DFT results

When intermetallic RhNiCuGa(110) surface (F4̄3m) (6.1 Å film) is calculated with DFT-HSE06 (remark: doubtful: it includes the strain energy of another functional's geometry), the surface energy σ is 1.82 J/m².
We ran vdW-DF-cx on Hf₃Pt₂PdZnIn₂(010) surface (Amm2) (6.4 Å film) (remark: doubtful: it includes the strain energy of another functional's geometry) and found that its surface energy σ is 2.03 J/m².
We ran DFT-HSE06 on intermetallic Sr₃MgIn₂(110) surface (P4/mmm) (8.6 Å film) (remark: doubtful: it includes the strain energy of another functional's geometry) and found that its surface energy σ is 0.56 J/m².
When a (110) slab of La₃InGe (lanthanum indium germanide) (Fmmm) (5.8 Å film) is calculated with DFT-HSE06 (remark: doubtful: it includes the strain energy of another functional's geometry), the surface energy σ is 1.02 J/m².
When intermetallic Y₅CuGa₄(101) surface (P4/mmm) (13.7 Å film) is calculated with DFT-PBEsol, the surface energy σ is 1.40 J/m².
We ran r2SCAN+SOC on the (11-20) surface of IrB3 (P63/mmc) (5.8 Å film) (remark: doubtful: it includes the strain energy of another functional's geometry) and found that its surface energy σ is 1.93 J/m².
We ran DFT-PBEsol on the (010) surface of CdZnSeTe (Cc) (4.3 Å film) and found that its surface energy σ is 0.27 J/m².
We ran vdW-DF3-opt1 on a (010) slab of Cs₂ZnSi (cesium zinc silicide) (Cmcm) (19.4 Å film) (remark: doubtful: it includes the strain energy of another functional's geometry) and found that its surface energy σ is 0.46 J/m².
We ran PET-MAD-S 1.6 (machine-learned potential) on Ge₃SSeTe(010) surface (Cm) (4.0 Å film) and found that its surface energy σ is 0.22 J/m².
When a (001) slab of Y₂Sb (yttrium antimonide) (P4/nmm) (8.4 Å film) is calculated with DFT-r2SCAN, the surface energy σ is 0.86 J/m².
We ran DFT-r2SCAN on intermetallic Sc₃Pt₂In(101) surface (P4/mmm) (9.4 Å film) and found that its surface energy σ is 1.56 J/m².
When the (0001) surface of MgSnP (R-3m) (9.1 Å film) is calculated with PET-MAD-S 1.6 (machine-learned potential), the surface energy σ is 0.36 J/m².
We ran r2SCAN+SOC on intermetallic CaMgIn(001) surface (Pnma) (8.7 Å film) (remark: doubtful: it includes the strain energy of another functional's geometry) and found that its surface energy σ is 0.83 J/m².
When intermetallic Ba₃SrPt₃(112̄0) surface (R3̄) (9.3 Å film) is calculated with rev-vdW-DF2 (remark: doubtful: it includes the strain energy of another functional's geometry), the surface energy σ is 0.65 J/m².
We ran AM05 on intermetallic La₅FeAg₂(010) surface (Pbam) (6.1 Å film) (remark: doubtful: it includes the strain energy of another functional's geometry) and found that its surface energy σ is 0.89 J/m².
When copper(II) tantalate(001) surface (P1̄) (5.9 Å film) is calculated with r2SCAN+SOC (remark: not the ground state; doubtful: it includes the strain energy of another functional's geometry), the surface energy σ is 1.35 J/m².